Crystal & System & Functional & Remark & ¹⁷O quadrupolar coupling constant C_Q [MHz] \\
\hline
melt-quenched amorphous InGaZnO4 (quench rate 270 K/ps) & O atom (bonded to 2 In and 1 Ga; 2.98 Å from the defect) at interstitial H (charge -1; as H on metal; nearest metals Zn at 1.6 Å, In at 1.8 Å, Zn at 3.0 Å, Ga at 3.2 Å and In at 3.3 Å) & LAK on r2SCAN geometries & such values missed their lab check; a learned potential made the glass; usually not the lowest form at this charge; includes a lasting rearrangement of the glass & 4.48 \\